AlYO2S (P4mm), same cell size and shape as BiAlO2S by r2SCAN (remark: without LO-TO splitting) => highest zone-center phonon 578 cm⁻¹